beta-silicon nitride, V$_{N}$-P$_{Si}$ pair, charge -3, spin 1/2, on the N site with 3 Si at a mean 1.74 Å, about Cs symmetry, nucleus: Si with 4 N at 1.72 to 1.74 Å, 4.52 Å from the atom with the most spin, mean of 2 alike
functional: PBEsol on HSE06 geometries
remark: its atoms moved far from the named sites
net spin within the atom's Voronoi cell: 0.006 electrons